Calculated properties

When Bi on La's site in hexagonal La2O3 (P-3m1) is calculated with DFT-HSE06 (remark: spin-orbit coupling matters here, and is left out; r2SCAN misplaces the host's 4f levels; the host's gap may be too narrow), the E(2-/0) - E<sub>VBM</sub> is 3.93 eV, the E<sub>CBM</sub> - E(2-/0) is 1.30 eV, the E(4-/2-) - E<sub>VBM</sub> is 4.08 eV and the E<sub>CBM</sub> - E(4-/2-) is 1.15 eV.
When the vacancy–Ca complex (V<sub>O</sub>–Ca<sub>Ga</sub>) in β-Ga<sub>2</sub>O<sub>3</sub> (O site with 3 Ga neighbours at a mean 1.91 Å and Ga site with 6 O neighbours at a mean 2.00 Å, magnetic moment 1 μ_B at q = +2 and 0 μ_B at q = +1, metastable configuration at q = +2) is calculated with DFT-r2SCAN (remark: one charge would lose its carrier to a band; this method missed its lab check), the E(1+/2+) - E<sub>VBM</sub> is -0.31 eV and the E<sub>CBM</sub> - E(1+/2+) is 3.33 eV.
When La on Hf's site next to La on Zr's site in HfZrO4 (Pc) (an ordered alloy, in its lowest form at each charge) is calculated with DFT-HSE06 (remark: the pair may not be bound; its two charges lie on unlike sites or axes; not checked against measurements), the E(2-/0) - E<sub>VBM</sub> is 1.17 eV, the pressure coefficient of the energy separation from the VBM up to the (0/-2) level is 0 meV/GPa and the shift per unit pressure of the (0/-2) trap depth measured from the conduction band edge, E<sub>C</sub> − E<sub>T</sub> is 11 meV/GPa.
We ran DFT-HSE06 on Ba on Al's site in Al7BN8 (Cm) (an ordered alloy, on the 4b site with 4 N neighbours at a mean 1.90 Å) (remark: the host's gap may be too narrow; not checked against measurements) and found that its E(2+/3+) - E<sub>VBM</sub> is 0.60 eV, its E<sub>CBM</sub> - E(2+/3+) is 4.44 eV, its E(0/2+) - E<sub>VBM</sub> is 1.35 eV and its E<sub>CBM</sub> - E(0/2+) is 3.69 eV.
When Nb on Sc's site in ScAl7N8 (Cm) (an ordered alloy) is calculated with DD-RSH-CAM (remark: less sure for a partly filled d or f shell), the E(1+/2+) - E<sub>VBM</sub> is 3.51 eV, the E<sub>CBM</sub> - E(1+/2+) is 2.50 eV, the E(0/1+) - E<sub>VBM</sub> is 4.27 eV, the donor ionization energy (0/1+) is 1.74 eV, the acceptor ionization energy (1-/0) is 5.68 eV and the E<sub>CBM</sub> - E(1-/0) is 0.32 eV.
When As on Se's site in zinc-blende ZnSe (F-43m) (in its lowest form at each charge) is calculated with DD-r2SCAN (remark: the spin is unsure; not checked against measurements), the E(0/1+) - E<sub>VBM</sub> is 0.23 eV, the pressure coefficient of the energy separation from the VBM up to the (+1/0) level is -103 meV/GPa and the shift per unit pressure of the (+1/0) trap depth measured from the conduction band edge, E<sub>C</sub> − E<sub>T</sub> is 173 meV/GPa.
We ran DD-RSH-CAM on Ce substituting for Mo (Ce<sub>Mo</sub>) in 2H-MoTe<sub>2</sub> (remark: less sure for a partly filled d or f shell; a charge may not be stable; not checked against measurements) and found that its acceptor ionization energy (1-/0) is 0.26 eV and its E<sub>CBM</sub> - E(1-/0) is 0.88 eV.
We ran DD-r2SCAN on the vacancy–Sc complex (V<sub>Mg</sub>–Sc<sub>Mg</sub>) in cubic MgO (Fm-3m) (charge-state-specific ground-state geometry) (remark: not checked against measurements) and found that its E(0/1+) - E<sub>VBM</sub> is 1.48 eV, its pressure coefficient of the energy separation from the VBM up to the (+1/0) level is -6 meV/GPa and its shift per unit pressure of the (+1/0) trap depth measured from the conduction band edge, E<sub>C</sub> − E<sub>T</sub> is 70 meV/GPa.
When Zr on Y's site next to Zr on Y's site in cubic Y2O3 (Ia-3) (in its lowest form at each charge) is calculated with DFT-HSE06 (remark: its two charges lie on unlike sites or axes; not checked against measurements), the acceptor ionization energy (1-/0) is 5.43 eV, the pressure coefficient of the energy separation from the VBM up to the (0/-1) level is 24 meV/GPa and the shift per unit pressure of the (0/-1) trap depth measured from the conduction band edge, E<sub>C</sub> − E<sub>T</sub> is 5 meV/GPa.
When Hf on Al's site next to a vacancy of O in rhombohedral LaAlO3 (R-3c) (in its lowest form at each charge) is calculated with DFT-HSE06 (remark: not checked against measurements), the acceptor ionization energy (1-/0) is 5.19 eV.
We ran G0W0@r2SCAN + r2SCAN relaxation energies on Ag at an interstitial site (Ag<sub>i</sub>) in monoclinic B<sub>4</sub>C (Cm) (remark: a lower state may be missing; less sure for a partly filled d or f shell; a charge may not be stable; the host's gap may be too narrow; the guest may have taken a host atom's site; not converged with the cell's size; not checked against measurements) and found that its E(2-/1-) - E<sub>VBM</sub> is 3.47 eV and its E(3-/2-) - E<sub>VBM</sub> is 3.40 eV.
We ran DFT-r2SCAN on Si on Hf's site next to W on Hf's site in monoclinic HfO2 (P21/c) (net spin 1 μB at charge +3 and 0 μB at charge +2) (remark: the same atoms are lower as another defect; one charge would lose its carrier to a band; the host itself traps this carrier about as well; this method missed its lab check) and found that its E(2+/3+) - E<sub>VBM</sub> is -0.37 eV and its E<sub>CBM</sub> - E(2+/3+) is 4.96 eV.
When Ba on Ta's site in ferroelectric LiTaO3 (R3c) is calculated with r2SCAN with HSE06 band edges (remark: the host's gap is unsure; the carriers probably lie mostly on the host's atoms), the E(1+/3+) - E<sub>VBM</sub> is 1.52 eV, the E<sub>CBM</sub> - E(1+/3+) is 3.92 eV, the E(1-/1+) - E<sub>VBM</sub> is 1.57 eV, the E<sub>CBM</sub> - E(1-/1+) is 3.87 eV, the E(3-/1-) - E<sub>VBM</sub> is 2.12 eV and the E<sub>CBM</sub> - E(3-/1-) is 3.32 eV.
When Ru substituting for Sn (Ru<sub>Sn</sub>) in rutile SnO<sub>2</sub> (P4<sub>2</sub>/mnm) (N↑ − N↓ equivalent to 3 μB at q = +1 and 2 μB at q = 0) is calculated with DFT-r2SCAN (remark: this method missed its lab check), the E(0/1+) - E<sub>VBM</sub> is 0.82 eV and the donor ionization energy (0/1+) is 0.95 eV.
When Ni substituting for Ga (Ni<sub>Ga</sub>) in cubic ordered Ga<sub>0.75</sub>Al<sub>0.25</sub>P (P-43m) (ordered alloy) is calculated with DD-RSH-CAM (remark: less sure for a partly filled d or f shell; this method missed its lab check), the acceptor ionization energy (1-/0) is 0.22 eV and the E<sub>CBM</sub> - E(1-/0) is 2.16 eV.
We ran DFT-HSE06 on Ru on In's site in bixbyite In2O3 (Ia-3) (on the In site with 6 O neighbours at a mean 2.18 Å, net spin 3 μB at charge +2 and 2 μB at charge +1) and found that its E(1+/2+) - E<sub>VBM</sub> is 1.34 eV and its E<sub>CBM</sub> - E(1+/2+) is 1.27 eV.